First-principles data

* monoclinic BaMnCrO<sub>6</sub> (P2<sub>1</sub>/c, #14): r2SCAN+U maximum local magnetic moment 2.56 μ_B, magnetic polarization J 0.00 T, energy advantage of parallel spin alignment over the best alternative arrangement -4 meV per magnetic atom
* trigonal PtHfTeSe<sub>6</sub> (P3m1, #156): r2SCAN ρ<sub>calc</sub> 6.89 g/cc, energy above the convex hull of competing phases 25 meV/atom, E<sub>coh</sub> 3.92 eV per atom
* orthorhombic CdSiN<sub>2</sub> (Pna2<sub>1</sub>, #33): HSE06 net magnetization 0.0 μB per atom
* cubic Ce<sub>3</sub>HfO<sub>8</sub> (Pm-3m, #221): HSE06 theoretical minimum vertical gap between the valence and conduction bands 3.57 eV
* monoclinic Li<sub>9</sub>Fe<sub>6</sub>Cr(PO<sub>4</sub>)<sub>8</sub> (Pm, #6), element: Li: r2SCAN+U average binding energy per Li atom 4.08 eV, average voltage for full Li extraction 4.08 V, Li-induced volumetric strain with respect to the empty framework 5.6 %, decomposition energy after full lithium extraction (negative if stable) 83 meV/atom, gravimetric energy density as a cathode for Li-ion batteries 815 Wh/kg
* monoclinic ZrSn<sub>2</sub>O<sub>4</sub> (C2/m, #12): HSE06 theoretical E<sub>g</sub> 2.2 eV
* AgPt2S3 (C2/m): G0W0 from r2SCAN minimum direct G0W0 band gap (r2SCAN starting point) 0.65 eV, ΔE<sub>g</sub> (direct minus fundamental, G0W0 from r²SCAN) 0.15 eV
* V5Fe2Si (Pn-3m): r2SCAN net magnetization 0.4 μB per atom
* orthorhombic Co<sub>2</sub>Sb<sub>2</sub>Se<sub>5</sub> (Pmn2<sub>1</sub>, #31): r2SCAN+rVV10 spin polarization ratio at the Fermi energy (absolute value) 55 %
* monoclinic BiMo<sub>2</sub>O<sub>7</sub>(O<sub>3</sub>) (P2<sub>1</sub>/m, #11): a test of r2SCAN+rVV10's magnetic order (no splitting calculated) (remark: not an altermagnet) average altermagnetic spin splitting (HSE06) 0.000 eV
* cubic Fe<sub>3</sub>RhO<sub>6</sub> (Ia-3, #206): r2SCAN+U, by a search for non-collinear orders M<sub>tot</sub> (noncollinear) 0.00 μB per formula unit
* rhombohedral ordered NiSe<sub>0.5</sub>S<sub>0.5</sub> (R3m, #160): r2SCAN+rVV10 maximum local magnetic moment 0.41 μ_B, magnetic polarization J 0.01 T, spin polarization ratio at the Fermi energy (absolute value) 4 %
* rhombohedral In<sub>2</sub>WN<sub>2</sub> (R-3m, #166): r2SCAN net magnetization 0.0 μB per atom
* tetragonal Ni<sub>2</sub>Pd<sub>3</sub> (P4/nmm, #129): r2SCAN ρ<sub>calc</sub> 10.89 g/cc, energy above the convex hull of competing phases 11 meV/atom, E<sub>coh</sub> 4.33 eV per atom, N(E<sub>F</sub>) 0.76 per eV per atom
* hexagonal YGe<sub>3</sub>N<sub>3</sub> (P6<sub>3</sub>22, #182): r2SCAN net magnetization 0.0 μB per atom
* tetragonal AuI (aurous iodide) (P4<sub>2</sub>/ncm, #138): r2SCANh theoretical minimum vertical gap between the valence and conduction bands 2.97 eV, bandgap calculated with spin–orbit coupling (SOC) 2.55 eV, ρ<sub>calc</sub> 7.65 g/cc, energy above the convex hull of competing phases -65 meV/atom [observed: density = 8.25 g/cm³ (293 K, pycnometry)]
* hexagonal Mn<sub>3</sub>C<sub>6</sub>N<sub>8</sub>S<sub>3</sub>(0001) surface (P-6, #174): r2SCAN+U+rVV10 surface energy γ 0.0 J m-2
* trigonal CuFeTeS (P3m1, #156): r2SCAN formation enthalpy -0.2 eV per atom
* tetragonal CuCdO<sub>2</sub> (P4/mmm, #123): r2SCAN+U ρ<sub>calc</sub> 7.52 g/cc, energy above the convex hull of competing phases 127 meV/atom
* triclinic TiNb<sub>2</sub>O<sub>4</sub> (P1, #1): r2SCAN+U maximum local magnetic moment 0.69 μ_B, magnetic polarization J 0.03 T, spin polarization ratio at the Fermi energy (absolute value) 1 %
* tetragonal LaMnC (P4/nmm, #129): r2SCAN+rVV10 theoretical E<sub>g</sub> 0.0 eV
* monoclinic FeInMoO<sub>6</sub> (P2<sub>1</sub>, #4): r2SCAN+U spin-spiral energy gain over the lowest collinear state 2.4 meV per magnetic atom, spin-spiral rotation angle per unit length 211 ° per nm, modulation period of the spiral spin structure 17 Å, angle away from parallel or antiparallel alignment for the spiral's nearest rotating spins 82 °
* Br2O5 (P21/c): r2SCAN+rVV10 G-modulus 7 GPa, Young's modulus 19 GPa
* tetragonal Ca<sub>3</sub>RuO<sub>5</sub> (P4/mbm, #127): r2SCAN volume per atom 13 Å3/atom
* cubic CuFeCr<sub>4</sub>S<sub>8</sub> (F-43m, #216): spin-polarised G0W0 from HSE06 energy of the lowest unoccupied d state relative to the CBM (G0W0 on HSE06) 0.00 eV
* orthorhombic Cr<sub>2</sub>RuSb<sub>6</sub> (Pnnm, #58): r2SCAN+rVV10 volume per atom 22 Å3/atom
* hexagonal Re<sub>2</sub>C (P6<sub>3</sub>mc, #186): HSE06 theoretical E<sub>g</sub> 0.0 eV
* trigonal Cr<sub>9</sub>Te (P-3m1, #164): r2SCAN+rVV10 maximum local magnetic moment 2.91 μ_B, magnetic polarization J 0.00 T, spin polarization ratio at the Fermi energy (absolute value) 0.00 %
* orthorhombic MnScMoO<sub>4</sub> (Imma, #74): r2SCAN+U maximum local magnetic moment 4.09 μ_B, magnetic polarization J 0.00 T, energy advantage of parallel spin alignment over the best alternative arrangement -82 meV per magnetic atom
* cubic Y<sub>3</sub>ScO<sub>6</sub> (Ia-3, #206): HSE06 theoretical minimum vertical gap between the valence and conduction bands 5.37 eV, bandgap calculated with spin–orbit coupling (SOC) 5.36 eV
* PtSnO4(CO2) (P21): r2SCAN+rVV10 ρ<sub>calc</sub> 6.33 g/cc, energy above the convex hull of competing phases 79 meV/atom, E<sub>coh</sub> 5.08 eV per atom
* tetragonal Sr<sub>3</sub>Y<sub>2</sub>Fe<sub>2</sub>Nb<sub>2</sub>As<sub>2</sub>N<sub>6</sub>S (I4/mmm, #139): r2SCAN theoretical minimum vertical gap between the valence and conduction bands 0.46 eV